Hf$_{3}$MgMn$_{2}$ (#123) by r²SCAN => g(E$_{F}$) 0.27 per eV per atom
AlLaNi$_{2}$ (#51) by r²SCAN => g(E$_{F}$) 0.46 per eV per atom